Computed values

Calculations on the hafnium tantalum nitride Hf2Ta3N4 (P-3m1, No. 164) with GGA-PBEsol yield an E_form of -1.38 eV atom⁻¹.
With GGA-PBEsol, we obtain for intermetallic MgPt6Al (P4/mmm, No. 123) a density of states within about 0.2 eV of the Fermi energy of 0.691 states/eV per atom, a modulus of rigidity (Hill average) of 98.03 GPa, an E_VRH of 257.7 GPa, an elastic modulus C11 of 318.3 GPa, an elastic modulus C12 of 186.8 GPa and an elastic modulus C13 of 187.5 GPa.
With MACE-MPA-0 (machine-learned potential), we obtain for Bi2Si2O7 (C2/m, No. 12) an E_form of -2.28 eV atom⁻¹.
Calculations on intermetallic Nb5Ni (Cmmm, No. 65) (external pressure of 20 GPa) with r²SCAN yield a maximum distance from Ni to its first-shell neighbors of 3.203 Å and a volumetric strain of -8.812 %.
With AM05, we obtain for the tantalum boride Ta3B2 (P4/mbm, No. 127) a density of states within about 0.2 eV of the Fermi energy of 0.262 states/eV per atom.
With r²SCAN, we obtain for Ca2MgPAs (Cmc21, No. 36) ((010) in-plane biaxial strain of +2.4%) a total (electronic + ionic) dielectric constant of 15.3.
With GGA-PBEsol, we obtain for MgMnPt4Au2N2 (I4/mmm, No. 139) (remark: not the ground state) a min. optical phonon freq. at Γ (imag. as negative) of 40.85 1/cm.
With r²SCAN, we obtain for intermetallic SrPt2Hg3 (P6/mmm, No. 191) a density of states within about 0.2 eV of the Fermi energy of 0.381 states/eV per atom.
Calculations on Ba2Ag2AsSb (P-6m2) with r²SCAN yield an average volume per atom of 29.9 A^3/atom.
With LDA, we obtain for Ba2TlNbO6 (I4/m) an E_form of -2.83 eV atom⁻¹.
With vdW-DF3-opt1, we obtain for the titanium indium nitride Ti3InN (Pm-3m, No. 221) ((001) in-plane biaxial strain of -2%) (remark: doubtful) a total energy per atom referenced to zero strain of 3.263 meV atom⁻¹.
Calculations on ZrTi2Ga4 (I4/mmm) with AM05 yield a density of states within about 0.2 eV of the Fermi energy of 0.694 states/eV per atom.
Experiment gives Al2Te3 (hexagonal, P63mc) at ambient pressure a band gap of 2.2 eV. Calculations on the aluminum telluride Al2Te3 (Cc, No. 9) (external pressure of 2 GPa) with r²SCAN yield a calculated direct gap Eg,dir of 1.808 eV.
With GGA-PBEsol, we obtain for the magnesium lead sulfide Mg2PbS3 (P-3m1, No. 164) a bulk modulus B0 of 71 GPa.
With LDA, we obtain for InAl3AsBi3 (Amm2, No. 38) (remark: doubtful: it includes the strain energy of another functional's geometry) an E_form of -0.06 eV atom⁻¹.
With optB88-vdW, we obtain for intermetallic Co2PdNi2 (C2/m, No. 12) a magnetic moment per atom of 1.00 μB/atom.